First-principles data

* Co substituting for Si at the Σ9 (221)[1-10] symmetric tilt grain boundary in fluorite CoSi2, substituting on the most open Si site, one antisite atom per 1.27 nm²: r²SCAN (remark: not checked against measurements; a lower, rearranged form isn't counted; the antisite atom relaxes over 1 Å off that site) segregation energy from a substitutional site in bulk CoSi2 (negative if bound) 0.23 eV